Task: estimate the PBEsol + harmonic transition-state theory on rescaled r²SCAN geometries and vibrations result for diffusion of interstitial bromine in tetragonal Ti2N [P4_2/mnm, No. 136] (along [001], the fastest diffusion direction, p(HBr) = p(H2) = 1 bar, assuming a dilute solution and no compound formation) (remark: not checked against measurements; the small cell strains the saddle, raising its energy; one saddle of the network is mostly a move of host atoms, with an assumed prefactor; rough, as the barrier is comparable to kT).
Answer: log10 P (permeability in atoms/m/s, T = 100 °C) -40.2, log10 P (permeability in atoms/m/s, T = 400 °C) -15.0 and log10 P (permeability in atoms/m/s, T = 800 °C) -3.3

Task: estimate the PBEsol + harmonic transition-state theory on rescaled r²SCAN geometries and vibrations result for diffusion of interstitial iodine in tetragonal TiAlN2 [I4_1/amd, No. 141] (stable site: I in place of N, N pushed out, fastest path inside the (001) plane, 1 bar partial pressure of I2, dilute, no compound forming) (remark: not checked against measurements; the small cell strains the interstitial, raising its energy; the small cell strains the saddle, raising its energy; one saddle of the network is mostly a move of host atoms, with an assumed prefactor; a lower path may have been missed; reaching this path from the most stable site may cost more).
Answer: log10 P (permeability in atoms/m/s, T = 100 °C) -219.7, log10 P (permeability in atoms/m/s, T = 400 °C) -114.4 and log10 P (permeability in atoms/m/s, T = 800 °C) -65.4

Q: What does r²SCAN+rVV10 + harmonic transition-state theory on rescaled r²SCAN geometries and vibrations give for diffusion of interstitial nitrogen in trigonal Ta2C [P-3m1, No. 164] (direction of maximum diffusivity, lying in (001), in 1 bar NH3 + 1 bar H2, extrapolated from the dilute limit ignoring compound formation) (remark: not checked against measurements; one saddle of the network is mostly a move of host atoms, with an assumed prefactor; beyond the dilute limit, so only a formal value)?
A: The log10 P (permeability in atoms/m/s, T = 100 °C) is -2.8, the log10 P (permeability in atoms/m/s, T = 400 °C) is 8.9 and the log10 P (permeability in atoms/m/s, T = 800 °C) is 14.5.

Q: What does r²SCAN + harmonic transition-state theory give for diffusion of interstitial sulfur in cubic Al [Fm-3m, No. 225] (p(H2S) = p(H2) = 1 bar, assuming a dilute solution and no compound formation) (remark: not checked against measurements; the barrier differs much at the rougher settings that chose the path)?
A: The log10 P (permeability in atoms/m/s, T = 100 °C) is -16.7, the log10 P (permeability in atoms/m/s, T = 400 °C) is -0.3 and the log10 P (permeability in atoms/m/s, T = 800 °C) is 7.4.

Task: estimate the r²SCAN + harmonic transition-state theory result for diffusion of interstitial sulfur in orthorhombic TiSi2 [Cmcm, No. 63] (via kick-out of Si by S, along the fastest direction [001], p(H2S) = p(H2) = 1 bar, assuming a dilute solution and no compound formation) (remark: not checked against measurements; an unconverged hop may be higher).
Answer: log10 P (permeability in atoms/m/s, T = 100 °C) -60.3, log10 P (permeability in atoms/m/s, T = 400 °C) -24.6 and log10 P (permeability in atoms/m/s, T = 800 °C) -8.0

Task: estimate the r²SCAN + harmonic transition-state theory result for diffusion of interstitial oxygen in hexagonal HfB2 [P6/mmm, No. 191] (along [001], the fastest diffusion direction, p(H2O) = p(H2) = 1 bar, assuming a dilute solution and no compound formation) (remark: not checked against measurements).
Answer: log10 P (permeability in atoms/m/s, T = 100 °C) -49.9, log10 P (permeability in atoms/m/s, T = 400 °C) -18.4 and log10 P (permeability in atoms/m/s, T = 800 °C) -3.7

Task: estimate the r²SCAN+rVV10 + harmonic transition-state theory on rescaled r²SCAN geometries and vibrations result for diffusion of interstitial boron in cubic PtAl2 [Fm-3m, No. 225] (lowest-energy state has B occupying a Pt site with that Pt displaced, partial pressures of B2H6 and H2 both 1 bar, assuming dilute solution and no compound) (remark: not checked against measurements; the lowest interstitial has a host atom off its site, which may take a high barrier to reach; in the undisturbed crystal it would dissolve less, bind to vacancies much more strongly and perhaps move faster; reaching this path from the most stable site may cost more; beyond the dilute limit, so only a formal value).
Answer: log10 P (permeability in atoms/m/s, T = 800 °C) 15.5

Task: estimate the r²SCAN + harmonic transition-state theory result for diffusion of interstitial iodine in cubic Pt [Fm-3m, No. 225] (migrating iodine ejects and replaces a lattice platinum atom, exposed to HI and H2 at 1 bar each, for a hypothetical dilute solution that forms no compound) (remark: not checked against measurements; run without spin, though r2SCAN would give the crystal moments; the small cell strains the interstitial, raising its energy; the small cell strains the saddle, raising its energy; one saddle of the network is mostly a move of host atoms, with an assumed prefactor).
Answer: log10 P (permeability in atoms/m/s, T = 100 °C) -91.1, log10 P (permeability in atoms/m/s, T = 400 °C) -42.5 and log10 P (permeability in atoms/m/s, T = 800 °C) -20.0

Task: estimate the PBEsol + harmonic transition-state theory on rescaled r²SCAN geometries and vibrations result for diffusion of interstitial boron in orthorhombic Mo2C [Pbcn, No. 60] (along [001], the fastest diffusion direction, p(B2H6) = p(H2) = 1 bar, assuming a dilute solution and no compound formation) (remark: not checked against measurements; one saddle of the network is mostly a move of host atoms, with an assumed prefactor; beyond the dilute limit, so only a formal value).
Answer: log10 P (permeability in atoms/m/s, T = 400 °C) 6.7 and log10 P (permeability in atoms/m/s, T = 800 °C) 14.6

Q: What does RPBE + harmonic transition-state theory on rescaled r²SCAN geometries and vibrations give for diffusion of interstitial fluorine in cubic Au [Fm-3m, No. 225] (exposed to F2 at 1 bar, extrapolated from infinite dilution, ignoring compound formation) (remark: not checked against measurements)?
A: The log10 P (permeability in atoms/m/s, T = 100 °C) is 10.8, the log10 P (permeability in atoms/m/s, T = 400 °C) is 14.2 and the log10 P (permeability in atoms/m/s, T = 800 °C) is 15.8.

Task: estimate the RPBE + harmonic transition-state theory on rescaled r²SCAN geometries and vibrations result for diffusion of interstitial chlorine in tetragonal WSi2 [I4/mmm, No. 139] (along the fastest axis, which lies in the (001) plane, Cl2 pressure of 1 bar, dilute-solution approximation, ignoring compound phases) (remark: not checked against measurements).
Answer: log10 P (permeability in atoms/m/s, T = 100 °C) -120.3, log10 P (permeability in atoms/m/s, T = 400 °C) -58.8 and log10 P (permeability in atoms/m/s, T = 800 °C) -30.2

Q: What does r²SCAN + harmonic transition-state theory give for diffusion of interstitial sulfur in cubic ScAl [Pm-3m, No. 221] (p(H2S) = p(H2) = 1 bar, assuming a dilute solution and no compound formation) (remark: not checked against measurements; the whole cell distorts at a saddle, so it may depend much on the cell's size; beyond the dilute limit, so only a formal value)?
A: The log10 P (permeability in atoms/m/s, T = 100 °C) is 8.5, the log10 P (permeability in atoms/m/s, T = 400 °C) is 13.7 and the log10 P (permeability in atoms/m/s, T = 800 °C) is 16.2.

Q: What does r²SCAN + harmonic transition-state theory give for diffusion of interstitial carbon in hexagonal TaN [P-62m, No. 189] (in its stable configuration C displaces N and occupies its site, along [001], where diffusion is fastest, CH4 and H2 partial pressures of 1 bar each, dilute limit assumed, compound formation neglected) (remark: not checked against measurements; the lowest interstitial has a host atom off its site, which may take a high barrier to reach; in the undisturbed crystal it would dissolve less, bind to vacancies much more strongly and perhaps move faster; one saddle of the network is mostly a move of host atoms, with an assumed prefactor; a lower path may have been missed; reaching this path from the most stable site may cost more)?
A: The log10 P (permeability in atoms/m/s, T = 100 °C) is -77.5, the log10 P (permeability in atoms/m/s, T = 400 °C) is -30.8 and the log10 P (permeability in atoms/m/s, T = 800 °C) is -8.8.

Task: estimate the r²SCAN + harmonic transition-state theory result for diffusion of interstitial oxygen in cubic NiSi2 [Fm-3m, No. 225] (exposed to O2 at 1 bar, extrapolated from infinite dilution, ignoring compound formation) (remark: not checked against measurements; beyond the dilute limit, so only a formal value).
Answer: log10 P (permeability in atoms/m/s, T = 100 °C) 18.7, log10 P (permeability in atoms/m/s, T = 400 °C) 18.5 and log10 P (permeability in atoms/m/s, T = 800 °C) 18.5

Task: estimate the r²SCAN+rVV10 + harmonic transition-state theory on rescaled r²SCAN geometries and vibrations result for diffusion of interstitial carbon in tetragonal Ta [P4_2/mnm, No. 136] (along the fastest axis, almost isotropic, CH4 and H2 partial pressures of 1 bar each, dilute-solution approximation, compound formation neglected) (remark: the same calculation in r2SCAN missed its lab check on diffusivities; beyond the dilute limit, so only a formal value).
Answer: log10 P (permeability in atoms/m/s, T = 100 °C) 14.0, log10 P (permeability in atoms/m/s, T = 400 °C) 20.2 and log10 P (permeability in atoms/m/s, T = 800 °C) 23.2

Task: estimate the PBEsol + harmonic transition-state theory on rescaled r²SCAN geometries and vibrations result for diffusion of interstitial phosphorus in cubic AuAl2 [Fm-3m, No. 225] (lowest-energy state has P occupying an Au site with that Au displaced, partial pressures of PH3 and H2 both 1 bar, assuming dilute solution and no compound) (remark: not checked against measurements; the lowest interstitial has a host atom off its site, which may take a high barrier to reach; in the undisturbed crystal it would dissolve less, bind to vacancies more strongly and perhaps move faster; reaching this path from the most stable site may cost more).
Answer: log10 P (permeability in atoms/m/s, T = 100 °C) -9.6, log10 P (permeability in atoms/m/s, T = 400 °C) 5.3 and log10 P (permeability in atoms/m/s, T = 800 °C) 12.3

Task: estimate the r²SCAN + harmonic transition-state theory result for diffusion of interstitial chlorine in orthorhombic RhSi [Pnma, No. 62] (in its stable configuration Cl displaces Si and occupies its site, along [010], where diffusion is fastest, Cl2 pressure of 1 bar, dilute limit assumed, compound formation neglected) (remark: not checked against measurements; the small cell strains the saddle, raising its energy; one hop wasn't confirmed by a DFT saddle, so a barrier may be higher).
Answer: log10 P (permeability in atoms/m/s, T = 100 °C) -66.4, log10 P (permeability in atoms/m/s, T = 400 °C) -28.9 and log10 P (permeability in atoms/m/s, T = 800 °C) -11.5

Q: What does PBEsol + harmonic transition-state theory on rescaled RPBE geometries and vibrations give for diffusion of interstitial bromine in cubic Ni [Fm-3m, No. 225] (ferromagnetic, HBr and H2 partial pressures of 1 bar each, assuming a dilute solution and no compound formation) (remark: not checked against measurements; the small cell strains the interstitial, raising its energy; the small cell strains the saddle, raising its energy)?
A: The log10 P (permeability in atoms/m/s, T = 100 °C) is -81.3, the log10 P (permeability in atoms/m/s, T = 400 °C) is -37.5 and the log10 P (permeability in atoms/m/s, T = 800 °C) is -17.1.

Task: estimate the r²SCAN+rVV10 + harmonic transition-state theory on rescaled r²SCAN geometries and vibrations result for diffusion of interstitial bromine in orthorhombic TiSi [Pnma, No. 62] (in its stable configuration Br displaces Si and occupies its site, along [010], where diffusion is fastest, HBr and H2 partial pressures of 1 bar each, dilute limit assumed, compound formation neglected) (remark: not checked against measurements; the lowest interstitial has a host atom off its site, which may take a high barrier to reach; in the undisturbed crystal it would dissolve less, bind to vacancies more strongly and perhaps move faster; the small cell strains the interstitial, raising its energy; the small cell strains the saddle, raising its energy; one saddle of the network is mostly a move of host atoms, with an assumed prefactor; reaching this path from the most stable site may cost more).
Answer: log10 P (permeability in atoms/m/s, T = 100 °C) -97.7, log10 P (permeability in atoms/m/s, T = 400 °C) -46.8 and log10 P (permeability in atoms/m/s, T = 800 °C) -23.1

Q: What does RPBE + harmonic transition-state theory on rescaled r²SCAN geometries and vibrations give for diffusion of interstitial boron in cubic Nb [Im-3m, No. 229] (p(B2H6) = p(H2) = 1 bar, assuming a dilute solution and no compound formation) (remark: the same calculation in r2SCAN missed its lab check on diffusivities; beyond the dilute limit, so only a formal value)?
A: The log10 P (permeability in atoms/m/s, T = 100 °C) is 16.7, the log10 P (permeability in atoms/m/s, T = 400 °C) is 21.6 and the log10 P (permeability in atoms/m/s, T = 800 °C) is 24.0.

Q: What does r²SCAN + harmonic transition-state theory give for diffusion of interstitial boron in hexagonal Ti2AlN [P6_3/mmc, No. 194] (direction of maximum diffusivity, lying in (001), in 1 bar B2H6 + 1 bar H2, extrapolated from the dilute limit ignoring compound formation) (remark: not checked against measurements; beyond the dilute limit, so only a formal value)?
A: The log10 P (permeability in atoms/m/s, T = 400 °C) is 13.3 and the log10 P (permeability in atoms/m/s, T = 800 °C) is 18.6.

Q: What does RPBE + harmonic transition-state theory give for diffusion of interstitial phosphorus in hexagonal Co [P6_3/mmc, No. 194] (FM, fastest axis, in the (001) plane, p_PH3 = p_H2 = 1 bar, dilute approx., compound phases excluded) (remark: not checked against measurements)?
A: The log10 P (permeability in atoms/m/s, T = 100 °C) is -6.6, the log10 P (permeability in atoms/m/s, T = 400 °C) is 7.0 and the log10 P (permeability in atoms/m/s, T = 800 °C) is 13.5.